A Ga atom (bonded to 4 O; 3.55 Å from the defect) at interstitial H (charge +1; as a hydroxyl; nearest metals Ga at 2.3 Å, In at 2.6 Å, Ga at 2.7 Å, In at 2.9 Å and In at 2.9 Å) in a-In-Ga-O (cation ratio In:Ga = 1:5) was studied in r2SCAN (remark: not checked against measurements; a learned potential made the glass; without the cell's charged background, about 0.2 eV higher per unit of positive charge; with the core hole its sign may differ), where its initial-state Ga 1s core-level binding energy shift relative to the Ga average in the defect-free film equals 0.07 eV and its Ga 1s binding energy shift without final-state effects, relative to the same atom in the absence of the defect equals 0.07 eV.